Simulation summary

melt-quenched amorphous Se₆₄Ge₂₄Si₁₂; HSE06 (remark: a learned potential made the glass); computed energy gap excluding band tails 2.34 eV
melt-quenched amorphous Te₄₆.₇As₂₇Se₁₀.₃Sb₁₀Ge₆; r²SCAN+D3 (remark: a learned potential made the glass); computed energy gap excluding band tails 1.04 eV
melt-quenched amorphous Te₂₈.₆As₂₇Se₂₆.₄Si₁₃Ge₅; HSE06 (remark: a learned potential made the glass); computed energy gap excluding band tails 1.87 eV
melt-quenched amorphous As₄₇Se₄₁.₅Sb₁₁.₅; HSE06 (remark: a learned potential made the glass); computed energy gap excluding band tails 1.89 eV